First-principles data

Pt2NiGe4 (R-3m) by HSE06 => density of states within about 0.4 eV of the Fermi energy 0.281 states/eV per atom
NiAl2 (I4/mmm), (100) slab, 4.0 Å film by r2SCAN => specific surface energy 1.6 J/m2
MgRuAs (P-62m) by HSE06 => computed electronic band gap 0.0 eV
GeO (Imm2), 2D slab, 4 layers by LDA => computed electronic band gap 2.3 eV
PtNi3Si4 (P21/m), (001) slab, 11.3 Å film by r2SCAN => average nearest-neighbor distance 2.286 Å, slab thickness d between the centres of the outermost atoms 10.00 Å, shortest interatomic distance 2.256 Å
CaIr2SiGe (I4mm), neutral Ir-site vacancy, 25-atom cell by PBEsol => density of states within about 0.4 eV of the Fermi energy 0.353 states/eV per atom
Ag4Cu (Cmcm), (001) slab, 4.0 Å film by r2SCAN => workfunction 4.4 eV
MgBe2Zn2S5 (R3m), (11-20) slab, 3.7 Å film by SevenNet-l3i5 (machine-learned potential) => specific surface energy 0.3 J/m2